Calculated properties

| crystal | space group | method | cell volume per atom [Å³ per atom] |
|---|---|---|---|
| NiSe2O7 | P2_1, no. 4 | r2SCAN+U+rVV10 | 13.9 |